{"compound": "otherwise H-covered 4H-SiC(0001) with bilayer steps", "system": "reaction SiHCl3(g) → SiHCl2* + Cl* (dissociative adsorption) at two neighbouring atoms of a step's edge (bare C and bare C), 2.62 nm² cell", "method": "HSE06-D3(BJ)//r2SCAN+rVV10", "remark": "not checked against measurements", "reaction energy relative to the separated reactants [eV]": -1.94}
{"compound": "gaseous Si(NH2)(NMe2)2⁺", "system": "singlet, cation of: amidobis(dimethylamido)silicon", "method": "ωB97X-D3(BJ)", "Si partial atomic charge (Hirshfeld) [e]": 0.65, "q_Hirshfeld(NH2 ligand) [e]": 0.06, "Hirshfeld charge on each NMe2 ligand [e]": 0.14}
{"compound": "[Co(OH)(H2O)5]²⁺(aq)", "system": "singlet state, octahedral geometry", "method": "B3LYP-D4/C-PCM with no outer waters", "length of the O–H bond to the most positive H atom [Å]": 0.975, "zero-point energy correction [kJ/mol]": 376.0, "coordination number of the Co center": 6}
{"compound": "gas-phase reaction In(NMe2) → InH + MeN=CH2", "method": "CCSD(T)//PBE0-D3(BJ)", "remark": "not checked against measurements", "heat of reaction at 298 K (ΔH, negative if exothermic) [kJ/mol]": 143.3}
{"compound": "ordered Sc0.125Al0.875N", "space_group": "No. 8", "system": "La-on-Sc substitution, chemically ordered alloy", "method": "HSE06", "PL band width W(300 K) for electron capture by the +1 state [eV]": 0.60}
{"compound": "Si44N62H26 supercell representing amorphous SiN:H with 20 at% H", "system": "reaction Si-N + HF → Si-F + H-N of one molecule with one Si-N bond, at one 1.86 Å bond picked for a low product, with the attacked Si bonded to 4 N, and the leaving N to 3 Si at angles of 120° and 128° to the bond, in the product", "method": "r2SCAN+rVV10", "remark": "the glass is a bond-switching model", "separation between the Si under attack and the departing N [Å]": 3.06, "distance from the molecule-derived F to the attacked Si site [Å]": 1.61, "d(F_molecule–H_transferred) [Å]": 1.99, "leaving N–transferred H separation [Å]": 1.02}
{"compound": "InGaZnO4 (amorphous)", "system": "reaction Zn-O + HF → Zn-F + H-O of one molecule with one Zn-O bond, at one 2 Å bond picked for a low transition state, with the attacked Zn bonded to 4 O, and the leaving O to 1 Ga, 2 Zn and 1 In at angles of 111°, 120° and 122° to the bond", "method": "PBE0-D3(BJ) on r2SCAN+rVV10 geometries", "remark": "the same calculation in r2SCAN+rVV10 missed its lab check on reaction energies; a learned potential made the glass; other bonds change too; the search is unsure in glasses with a metal; the molecule falls apart with no barrier", "product-state energy with the free molecule plus empty glass as the zero of energy (negative = more stable) [eV]": -0.31}
{"compound": "CdTe", "space_group": "F-43m", "system": "slip by 1/2[1-10] on (111), in the shuffle set, under 2% tensile biaxial strain in the plane", "method": "PBEsol on r2SCAN geometries", "remark": "not checked against measurements", "unstable stacking-fault energy, relaxed only along the normal [mJ/m²]": 492}
{"compound": "amorphous mixed oxide of indium, gallium and zinc in the atomic proportions 3:1:1", "system": "O atom (neighbours Ga at 1.85 Å (which has 4 O), In at 2.10 Å (5 O), In at 2.19 Å (6 O)), defect-free quenched configuration #2, spectral broadening 1 eV, measured ZnO peak used as the energy calibration standard", "method": "r2SCAN with half a core hole", "remark": "not checked against measurements; a learned potential made the glass", "absolute height of the 1st of 2 peaks in the oxygen K-edge absorption spectrum [Mb]": 1.18, "σ_peak (O K-edge, 2nd of 2 peaks) [Mb]": 0.89}
{"compound": "isolated neutral B–Se atom pair", "system": "lowest state found, E(AB) − E(A) − E(B)", "method": "scalar-relativistic CCSD(T)", "remark": "not checked against measurements", "energy relative to the separated atoms at R = 0.8 Å [eV]": 82.04, "energy relative to the separated atoms at R = 0.9 Å [eV]": 51.72, "energy relative to the separated atoms at R = 1 Å [eV]": 31.31, "energy relative to the separated atoms at R = 1.1 Å [eV]": 17.46, "energy relative to the separated atoms at R = 1.2 Å [eV]": 8.283, "energy relative to the separated atoms at R = 1.3 Å [eV]": 2.410}
{"compound": "the reaction 2/3 Al(CH3)3(g) + MoO2Br2(g) → Mo(s) + 2/3 AlBr3(g) + 2 CO(g) + 3 H2(g)", "method": "ωB97M-V with measured sublimation enthalpies", "remark": "this method missed its lab check", "ΔH_298K for the reaction [eV]": 0.13}
{"compound": "atomic Cl adsorbed on Si-terminated ZrSi2(021) (axes c < a < b)", "method": "rev-vdW-DF2", "shortest Cl–Si bond length between adsorbate and surface [Å]": 2.20, "shortest Cl–Zr bond length between adsorbate and surface [Å]": 2.68}
{"compound": "dissociation step O2(a) → 2 O(a) over Ru(0001) with an adlayer of 5.9 C2H5 per nm²", "system": "periodic surface cell of 1.02 square nanometres", "method": "harmonic transition-state theory on rev-vdW-DF2", "remark": "this method missed its lab check on clean surfaces' barriers; any barrier to entering the layer is left out; no saddle was found on the path", "common logarithm of the reaction probability per surface collision from the gas phase at 300 °C, layer blocking not included": 0.0}
{"compound": "amorphous mixed oxide of indium, gallium and zinc in the atomic proportions 2:1:2", "system": "O atom (of a hydroxyl; neighbours Ga at 1.93 Å (which has 5 O), Zn at 2.12 Å (5 O), In at 2.27 Å (5 O); H at 1.017 Å; 1.02 Å from the defect) at an O vacancy holding two H (charge +2; as one H on metal and a hydroxyl; the missing O was bonded to 2 In, 1 Ga and 1 Zn; nearest metals Zn at 1.9 Å, In at 2.2 Å, Ga at 2.4 Å, In at 2.6 Å and Zn at 3.2 Å)", "method": "r2SCAN ΔSCF", "remark": "a learned potential made the glass; without the cell's charged background, about 0.2 eV higher per unit of positive charge", "O 1s core-level binding energy shift relative to the O average in the defect-free film [eV]": 1.74}
{"compound": "Pmmn Cu3Al(100) with one adsorbed H atom per cell", "system": "92 Å² surface cell, with the a axis shorter than b", "method": "LAK + Boltzmann transport", "remark": "the same calculation in r2SCAN missed its lab check on pure metals", "surface diffuseness 1 − p (0 = fully specular)": 0.241, "thickness-normalized surface resistivity contribution, Δρ·t per surface, thick film, current-direction average [μΩ cm nm]": 4.26, "Δρ·d per surface, thick-film limit, I ∥ [001] [μΩ cm nm]": 3.87, "Δρ·d per surface, thick-film limit, I ∥ [010] [μΩ cm nm]": 4.65, "diffuse electron scattering cross section per defect [Å²]": 12.6, "increase in ρt over the clean surface, normalized to 1 defect per nm² [μΩ cm nm]": 2.23}
{"compound": "an O vacancy in a stack of orthorhombic Hf0.5Zr0.5O2 between W(001) electrodes with 6.0 more O per nm²", "system": "4.6 Å from the electrode's outer plane at interface 1, in the orthorhombic Hf0.5Zr0.5O2, at a site bonded to 2 Hf + 1 Zr, 7.5×10¹³ per cm²", "method": "HSE06", "remark": "one site in one model; not checked against measurements", "formation energy at the Fermi energy of the electrode, using the O2 molecule as the chemical potential reference [eV]": 5.38, "reaction energy for O scavenging from this site by the electrode, interstitial incorporation in its interior (negative = exothermic) [eV]": 5.66, "O transfer energy from this site to the nearer interface (negative = favourable) [eV]": 1.50}
{"compound": "missing N atom near the SiO2-on-Si3N4 interface", "system": "z = 0.7 Å into a-Si3N4 (z = 0 at interface 1), bonding neighbors: 3 Si", "method": "HISS", "remark": "one site in one model; the defect moves or rebonds away from this site; the same calculation in HSE06 missed its lab check", "Et − Ev (+1/-1), a-Si3N4 [eV]": 3.76}
{"compound": "clean monoclinic WO3(001)", "system": "ordered monolayer of the thiol C11H24OS (R-SH → RS* + H*, R = 11-hydroxyundecyl, H* on a surface anion), 1.84 molecules/nm², 1 per cell", "method": "r2SCAN+rVV10 on rev-vdW-DF2 geometries", "remark": "this kind of calculation missed its lab check; such changes were mostly too negative; protons moved, so the layer isn't quite the equation's product", "vacuum level shift ΔE_vac on coating, excluding band bending [eV]": -1.60}
{"compound": "one Ni atom on free-standing 1L 1H-MoS2 with a 21.8°-misoriented 5-7 tilt boundary with S-S bonds", "system": "initial adsorption site, periodic layer of 120 atoms per supercell", "method": "HSE06+rVV10 on r2SCAN+rVV10 geometries", "remark": "the cell has a second, opposite boundary", "HOMO level, with the atom-side vacuum level as zero [eV]": -5.80, "LUMO energy relative to the vacuum level on the atom's side [eV]": -5.43}
{"compound": "abstraction VCl4(g) + H(g) → VCl3(g) + HCl(g)", "method": "ωB97X-D3(BJ)", "length of the newly formed H–Cl bond in the second product [Å]": 1.28, "Mayer bond order of the new H-Cl bond in the second product": 0.99}
{"compound": "monoclinic HfO2", "system": "W interstitial, charge -3, spin 1/2, about C1 symmetry, nucleus: O with 3 Hf at 2.05 to 2.09 Å, 3.0 Å from the atom with the most spin", "method": "PBEsol on HSE06 geometries", "remark": "this charge is never the stable one", "isotropic ¹⁷O HFCC [MHz]": -32.3, "electron–nuclear dipolar coupling constant T for ¹⁷O (A∥ = A_iso + 2T) [MHz]": -7.32, "¹⁷O nuclear quadrupole coupling e²Qq/h [MHz]": 0.71, "Voronoi atomic spin population ρ [electrons]": 0.080}
{"compound": "ionizing collision of an electron with a free ZrCl(OH)2 molecule producing Zr(OH)2 + Cl⁺ + 2e", "method": "CCSD(T)//ωB97X-D3(BJ)", "remark": "not checked against measurements; a ground state's spin is unsure", "minimum energy thermochemically required for the reaction at 0 K [eV]": 18.38}
{"compound": "Al(N(CH3)2)(C2H5)2* → Al(C2H5)2* + N(CH3)2* on the Al-terminated Al3Ti(110) surface", "method": "optB88-vdW//rev-vdW-DF2", "remark": "the same calculation in rev-vdW-DF2 missed its lab check", "activation energy from the adsorbed reactant [eV]": 1.02, "TS energy vs. gas-phase reactant [eV]": -0.88}
{"compound": "third transition state for cleavage of the Ge–Sn bond in the GeSn cluster model GeH3-SnH3 by HF2⁻ in aqueous solution", "system": "3 further explicit waters, etchant at 1 mol/L, direct path with no adduct; at this point: H transfer", "method": "B3LYP-D4/C-PCM", "length of the Ge–Sn bond to the leaving group [Å]": 4.229, "absolute value of the imaginary frequency [1/cm]": 972}
{"compound": "Pb3Pd5", "space_group": "No. 15", "system": "r2SCAN-optimized geometry, lattice parameters a > b > c", "method": "HSE06 + Boltzmann transport with a constant relaxation time", "remark": "the same calculation in r2SCAN missed its lab check on Hall coefficients for a constant mean free path", "directional mean of the ordinary Hall coefficient for ωcτ ≪ 1 at 295 K (RH < 0 for electrons) [×10⁻¹⁰ m³/C]": -1.76}
{"compound": "perovskite PbTiO3", "system": "(001) film at +1% biaxial strain, space group Amm2, pseudocubic axes a ≤ b", "method": "PBEsol", "remark": "the same calculation in r2SCAN+rVV10 missed its lab check; the cell is polar, so this may be a frozen ferroelectric's response; r2SCAN+rVV10 missed a lab check of how strain shifts anatase's soft mode", "soft phonon frequency for polarization along a [1/cm]": 43, "soft phonon frequency for polarization along b [1/cm]": 43, "c-axis soft-mode frequency [1/cm]": 66, "soft-mode fraction of the ionic dielectric constant along a": 0.90, "relative contribution of the soft mode to the lattice dielectric constant along b": 0.90, "soft-mode fraction of the ionic dielectric tensor component ε_ion,cc": 0.76}
{"compound": "ZnEt2 adsorbed on bare CoSi2(111), ending in a Si-Co-Si trilayer", "system": "coverage 0.91 per nm², reacted: split into ZnC2H5 (on Co and Si) and C2H5 (on Si), 1 Zn-C bond opened", "method": "r2SCAN+rVV10", "remark": "not checked against measurements", "reactive adsorption energy E_ads vs. gas-phase adsorbate (more negative = stronger binding) [eV]": -2.79}
{"compound": "bixbyite In2O3", "space_group": "No. 206", "system": "Cu-on-In substitution, In site, CN = 6 (O), d_avg = 2.19 Å, M = 2 μB (q = 0), 1 μB (q = -1), metastable at q = 0", "method": "HSE06 + one-dimensional multiphonon theory", "remark": "the host also self-traps holes; other routes probably dominate; near or past the s-wave limit, so it only shows fast capture; such values missed their lab check badly, and real capture can be far faster", "σp(T = 300 K) for direct multiphonon capture of a hole at a defect of charge -1 [cm²]": 7.2e-15, "σp(T = 150 K) for direct multiphonon capture of a hole at a defect of charge -1 [cm²]": 7e-15, "σp(T = 450 K) for direct multiphonon capture of a hole at a defect of charge -1 [cm²]": 8.9e-15, "Cp (300 K, direct multiphonon capture, defect charge q = -1 before capture) [cm³/s]": 3.8e-08, "activation energy of the hole capture cross section near 300 K for charge state -1 [eV]": 0.01}
{"compound": "polar orthorhombic (Pca21) HfO2 with Ni on 3.12% of the cation sites and compensating vacancies on 1.56% of the O sites", "system": "zero pressure, one Hf31NiO63 SQS", "method": "HSE06", "remark": "not checked against measurements", "bulk modulus (Voigt–Reuss–Hill average) [GPa]": 211, "Hill-averaged shear modulus [GPa]": 111}
{"compound": "Pb3Sr2", "space_group": "No. 127", "system": "r2SCAN-relaxed structure", "method": "r2SCAN+SOC + Boltzmann transport with a constant relaxation time", "remark": "the same calculation in r2SCAN missed its lab check on Hall coefficients for a constant mean free path", "ordinary Hall coefficient for B ∥ a and ωcτ ≪ 1 at 295 K (RH < 0 for electrons) [×10⁻¹⁰ m³/C]": -1.96, "low-field ordinary Hall coefficient RH at 295 K for B ∥ c [×10⁻¹⁰ m³/C]": 11.2, "directional mean of the ordinary Hall coefficient for ωcτ ≪ 1 at 295 K (RH < 0 for electrons) [×10⁻¹⁰ m³/C]": 2.41}
{"compound": "amorphous mixed oxide of indium, gallium and zinc in the atomic proportions 2:1:3", "system": "O atom (neighbours Ga at 1.90 Å (which has 5 O), Zn at 1.99 Å (4 O), Zn at 2.03 Å (4 O), In at 2.61 Å (6 O)), quenched, defect-free, sample ID 1", "method": "r2SCAN ΔSCF", "remark": "not checked against measurements; a learned potential made the glass", "O 1s core-level binding energy shift relative to the O average in the defect-free film [eV]": 0.09}
{"compound": "SiO2/Si(111) interface", "system": "O atom (bonded to 2 Si at 1.60 to 1.72 Å with an angle of 129°; 2.3 Å from the defect's centre; 1.0 Å into the amorphous SiO2 from the interface) at interstitial H (charge -1; 0.5 Å into the amorphous SiO2 from the interface) in a stack", "method": "HSE06 ΔSCF", "remark": "atoms' shifts narrowly missed their lab check; one small model of the interface", "O 1s binding energy shift relative to the average inside the defect-free amorphous SiO2 [eV]": -2.12}